Calculated properties

According to r2SCAN + Boltzmann transport, LiIr3 (space group Imm2) (remark: this method missed its lab check) has an electrical resistivity due to phonon scattering at 373 K, current along a of 11.7 micro-ohm cm, a phonon-limited electrical resistivity along b at 373 K of 29.5 micro-ohm cm, an electrical resistivity due to phonon scattering at 373 K, current along c of 21.8 micro-ohm cm and a ρ_ph,avg at 373 K (average over directions) of 18.1 micro-ohm cm.